According to DD-PBE0 on HSE06 geometries, C substituting for O adjacent to Sr substituting for Zr in baddeleyite (zirconium oxide) (charge +1, spin 1/2, on the O site with 3 Zr at a mean 2.09 Å, about C1 symmetry, nucleus: Zr with 7 O at 2.02 to 2.42 Å and 1 C at 2.77 Å, 2.77 Å from the atom with the most spin) (remark: this charge is never the stable one; the isotropic part is numerically unsure by about 3 MHz; the isotropic part lacks core polarization) has a ⁹¹Zr isotropic hyperfine coupling constant of 6.29 MHz.

At the r²SCAN on HSE06 geometries level, F on O's site next to N on O's site in HfZrO4 (Pc) (polar orthorhombic phase, Hf and Zr in alternate (001) planes, charge +1, spin 1/2, on the O site with 1 Hf and 2 Zr at a mean 2.11 Å and the O site with 2 Hf and 1 Zr at a mean 2.11 Å, about C1 symmetry, nucleus: Zr with 6 O at 2.03 to 2.30 Å and 1 N at 2.22 Å, 2.22 Å from the atom with the most spin) (remark: this charge is never the stable one; the isotropic part is numerically unsure by about 3 MHz; the isotropic part lacks core polarization; in a test radical the isotropic part was over 25% off the all-electron value) shows a ⁹¹Zr isotropic hyperfine coupling constant of 11.1 MHz.

According to DFT-HSE06, Zr substituting for Al adjacent to the Al vacancy in wurtzite aluminum nitride (P63mc) (charge 0, spin 1, about Cs symmetry, nucleus: Zr with 5 N at 1.95 to 2.57 Å, part of the defect, 4.27 Å from the atom with the most spin) (remark: the isotropic part is numerically unsure by about 3 MHz; the isotropic part lacks core polarization) has a ⁹¹Zr isotropic hyperfine coupling constant of 0.67 MHz.

At the PBEsol on HSE06 geometries level, Al substituting for Si adjacent to the O vacancy in zircon (ZrSiO4) (charge 0, spin 1/2, about Cs symmetry, nucleus: Zr with 8 O at 2.12 to 2.28 Å, 3.63 Å from the atom with the most spin) (remark: the isotropic part is numerically unsure by about 3 MHz; the isotropic part lacks core polarization) shows a ⁹¹Zr isotropic hyperfine coupling constant of -15.2 MHz.